Bi2FeSbO8 [Cmmm] / r²SCAN+U / formation enthalpy -1.3 eV atom⁻¹
Ba2LaNpS6 [No. 14] / r²SCAN+rVV10 / formation enthalpy -2.1 eV atom⁻¹